At the r²SCAN+rVV10 level, a free-standing (110) film of 16 cation layers cut from zinc blende (F-43m) AlN (indexed on a 4.4 × 4.4 × 4.4 Å cell, bare) (remark: not checked against measurements) shows a longitudinal surface stress along the 3.08 Å edge of the surface cell (negative if compressive) of -1.86 N/m, a τ⊥ (surface stress normal to the 3.08 Å cell edge, tension positive) of 0.14 N/m and an absolute value of the shear surface stress τxy with x parallel to the 3.08 Å lattice vector of 0.01 N/m.